DFT results

According to rev-vdW-DF2, the transition state for diffusion of O into the Al/Ru-terminated RuAl(110) surface (the most weakly bound atom of an adsorbed layer of 10.5 O atoms/nm² (8 per cell), with the others left on the surface, between its most stable site up to 2.15 Å deep and that 2.15 to 4.3 Å deep) has an O local-mode frequency, lower of two normal to the migration path, host frozen of 377 1/cm and a wavenumber ν̃ of the higher of two localised O modes across the path in a static lattice of 572 1/cm.